{"formula": "cubic W4PdGaS8", "sg": "#216", "xc": "DFT (PBEsol)", "bulk modulus K [GPa]": 137}